Simulation summary

Cu3NiTeSe3 (space group R3m) was studied in DFT-PBEsol, where its formation energy equals -0.10 eV per atom. KNa2Ga3Te6 (space group C2/m) was studied in DFT-HSE06 (remark: doubtful: it includes the strain energy of another functional's geometry), where its formation energy equals -0.54 eV per atom. CaMg3Nb2N6 (space group P1) was studied in DFT-r2SCAN, where its formation energy equals -1.30 eV per atom. Within rev-vdW-DF2, ScTi2Zn6 (space group P6/mmm) (remark: doubtful: it includes the strain energy of another functional's geometry) is found to have a formation energy of -0.24 eV per atom. Within DFT-HSE06, Zr2AuZn (space group P4/mmm) (remark: doubtful: it includes the strain energy of another functional's geometry) is found to have a formation energy of -0.35 eV per atom. Within DFT-r2SCAN, CoNi3Cu3 (space group R3m) is found to have a formation energy of 0.03 eV per atom. NpI3 (space group P63/m) was studied in PET-OMat-S (machine-learned potential) (remark: not the ground state), where its formation energy equals -1.04 eV per atom. Experimentally, NpI3 (Cmcm) has a formation enthalpy of -512.4 kJ/mol (single crystal, 298 K). Within r2SCAN+SOC, Hf3C2Si (space group P63/mmc) is found to have a formation energy of -0.99 eV per atom.